CuTa₂O₆ (space group #71) / r2SCAN shifted to the HSE06 gap / onset of direct absorption at 1 per μm: 3.73 eV / calculated onset above band gap: 0.38 eV / onset of direct absorption at 10 per μm: 3.85 eV / direct absorption at 589 nm: 0.00 per μm / efficiency of an ideal solar cell 0.5 μm thick by direct absorption: 0.5 %
K₂NiMo₂O₈ (space group #64) / hybrid DFT (HSE06) / calculated least direct gap: 4.77 eV
Sr₃TiVO₇ (space group #107) / r2SCAN+U / largest spin moment within a sphere: 0.76 μB
Ba₂ZrS₄ (space group #62) / r2SCAN+rVV10 shifted to the HSE06 gap / onset of direct absorption at 1 per μm: 3.65 eV / calculated onset above band gap: 0.42 eV / onset of direct absorption at 10 per μm: 3.90 eV / direct absorption at 589 nm: 0.00 per μm / efficiency of an ideal solar cell 0.5 μm thick by direct absorption: 0.7 %
K2CaMnI6 (space group R-3) / r2SCAN+U+rVV10 shifted to the HSE06 gap / refractive index at 589 nm (across c): 1.99 / refractive index at 589 nm (along c): 1.98
SrYGa₃ (space group #63) / DFT (r2SCAN) / reflectance (450 nm): 41 % / reflectance (550 nm): 51 % / reflectance (633 nm): 51 % / reflectance (650 nm): 50 %
Zr₈C₃As₂N₃ (space group #164) / DFT (r2SCAN) / formation energy: -1.39 eV per atom
K₂OsCl₄F₂ (space group #139) / hybrid DFT (HSE06) / calculated band gap: 2.22 eV
KCm(NH2)4 (space group C2/c) / DFT (r2SCAN) / electron mass (along b): 0.44 m_e / electron mass (at 2° from a): 0.47 m_e / electron mass (at 2° from the normal to the ab plane): 0.49 m_e
Sr₄Pt₃Ga (space group #25) / DFT (r2SCAN) / colour CIELAB (L*): 73 / colour CIELAB (a*): -3 / colour CIELAB (b*): 1 / colour CIELAB (C*): 3
Mg9GaSn2 (space group P4/mmm) / DFT (r2SCAN) / width of hyperbolic range: 0.00 eV / mean interband ε2 from 800 to 2500 nm: 29
SrPd₃Tl₂ (space group #191) / DFT (r2SCAN) / mean Bader charge (Sr): 1.44 e / mean Bader charge (Pd): -0.46 e / mean Bader charge (Tl): -0.02 e